Calculated properties

MgSnGe2Sb4 (No. 8) by DFT-LDA => average DOS within approximately ±0.2 eV of the Fermi level 0.432 states/eV per atom
TaNbAsSb (No. 44), under an applied pressure of 7.5 GPa by DFT (PBE) => average DOS within approximately ±0.2 eV of the Fermi level 0.212 states/eV per atom
Fe3Si (No. 221) by DFT-LDA => average DOS within approximately ±0.2 eV of the Fermi level 1.386 states/eV per atom, average electron speed at the Fermi level 1.717 10⁵ m/s, spin polarisation in the vicinity of the Fermi level -40.35 %, maximum local spin moment 1.717 μB; vs observed: Fe3Si (DO3, Fm-3m): ordered moment = 2.23 μB (for Fe, D site, 8 nearest Fe neighbours, neutron diffraction)
VWS4 (No. 187) by DFT-LDA => average DOS within approximately ±0.2 eV of the Fermi level 0.505 states/eV per atom, maximum local spin moment 0.001 μB
ZrPtAs2Cl2 (No. 10), under an applied pressure of 6 GPa by PBE+D3(BJ) => average DOS within approximately ±0.2 eV of the Fermi level 0.328 states/eV per atom
VTiGeSi3 (No. 5) by DFT (PBE) => average DOS within approximately ±0.2 eV of the Fermi level 0.350 states/eV per atom
CeAl4 (No. 139) by DFT (PBE) (remark: doubtful) => average DOS within approximately ±0.2 eV of the Fermi level 1.435 states/eV per atom, spin polarisation in the vicinity of the Fermi level 50.68 %
KNaPbN2 (No. 115) by rSCAN (remark: doubtful) => average DOS within approximately ±0.2 eV of the Fermi level 0.080 states/eV per atom
Lu2SiGe (No. 31) by DFT (PBE) => average DOS within approximately ±0.2 eV of the Fermi level 0.391 states/eV per atom
Ni4AgCuSn2 (No. 166), ε_[0001] = +0.75%, uniaxial by DFT (PBEsol) => average DOS within approximately ±0.2 eV of the Fermi level 0.523 states/eV per atom, E(ε) − E(0) 0.420 meV per atom, uniaxial stress σ (positive in tension) 1.499 GPa
RuCoNi2 (F-43m), on the lattice of FeCoNi2 by optB88-vdW => average DOS within approximately ±0.2 eV of the Fermi level 1.630 states/eV per atom, average electron speed at the Fermi level 1.645 10⁵ m/s, spin polarisation in the vicinity of the Fermi level 8.86 %, maximum local spin moment 1.547 μB
Sn3SSe5 (P3m1), on the lattice of Pt3SSe5 by DFT (PBEsol) => average DOS within approximately ±0.2 eV of the Fermi level 0.281 states/eV per atom
Hf2Ag (No. 139), (001) plane strained biaxially by +3% by AM05 => average DOS within approximately ±0.2 eV of the Fermi level 0.430 states/eV per atom, average electron speed at the Fermi level 4.234 10⁵ m/s, E(ε) − E(0) 14.89 meV per atom, average in-plane stress (σxx + σyy)/2 (tensile > 0) 3.819 GPa
MoP (No. 194) by DFT (PBE) => average DOS within approximately ±0.2 eV of the Fermi level 0.426 states/eV per atom
AgCuSn2 (No. 156) by DFT-LDA => average DOS within approximately ±0.2 eV of the Fermi level 0.437 states/eV per atom
InGa4 (No. 125) by r2SCAN+rVV10 => average DOS within approximately ±0.2 eV of the Fermi level 0.359 states/eV per atom